- melt-quenched amorphous InGaZnO4 (quench rate 3 K/ps), O atom (neighbours In at 2.05 Å (which has 6 O), In at 2.06 Å (6 O), In at 2.34 Å (6 O)), defect-free, melt-quenched sample 4, broadened by 1 eV, energy scale aligned to the experimental peak of ZnO: r2SCAN with a full core hole (remark: not checked against measurements; a learned potential made the glass) O K-edge absorption cross section at the 1st of 3 peaks 1.08 Mb, O K-edge absorption cross section at the 2nd of 3 peaks 0.75 Mb, oxygen K-edge X-ray absorption cross section at peak 3 of 3 0.42 Mb